monoclinic copper scandium oxide (Cu2ScO4) (C2/c)
functional: r2SCAN, Reuss's bound at 300 K
B_R (300 K, r2SCAN): 177.1 GPa

Ba3(AsO4)2 (R-3m)
functional: r2SCAN, Reuss's bound at 300 K
B_R (300 K, r2SCAN): 71.0 GPa

hafnium lead carbide MAX phase
functional: r2SCAN, Reuss's bound at 300 K
B_R (300 K, r2SCAN): 129.0 GPa

cubic titanium indium nitride (Ti3InN) (Pm-3m)
functional: r2SCAN, Reuss's bound at 300 K
B_R (300 K, r2SCAN): 146.3 GPa

tetragonal lithium titanium nitride (LiTi4N5) (I4/m)
functional: r2SCAN, Reuss's bound at 300 K
B_R (300 K, r2SCAN): 248.1 GPa

hexagonal NbGe2 (niobium digermanide) (P6_222)
functional: r2SCAN, Reuss's bound at 300 K
B_R (300 K, r2SCAN): 147.0 GPa

Th (Fm-3m)
functional: r2SCAN, Reuss's bound at 300 K
B_R (300 K, r2SCAN): 52.8 GPa
experiment: bulk modulus 54 GPa (isothermal, piston-cylinder compression)

Ta5Ru (C2/m)
functional: r2SCAN, Reuss's bound at 300 K
B_R (300 K, r2SCAN): 221.5 GPa

Sc3Se4 (C2/m)
functional: r2SCAN, Reuss's bound at 300 K
B_R (300 K, r2SCAN): 54.7 GPa

carlfriesite (CaTe3O8)
functional: r2SCAN, Reuss's bound at 300 K
B_R (300 K, r2SCAN): 53.5 GPa

ScAlGe (Cmcm)
functional: r2SCAN, Reuss's bound at 300 K
B_R (300 K, r2SCAN): 90.7 GPa

tetragonal ordered CdSn0.5Si0.5As2 (I-4)
functional: r2SCAN+rVV10, Reuss's bound at 300 K
B_R (300 K, r2SCAN): 62.1 GPa

Ti2VC3 (P-3m1)
functional: r2SCAN, Reuss's bound at 300 K
B_R (300 K, r2SCAN): 271.6 GPa

orthorhombic yttrium nickel silicide (YNiSi3) (Cmmm)
functional: r2SCAN, Reuss's bound at 300 K
B_R (300 K, r2SCAN): 121.0 GPa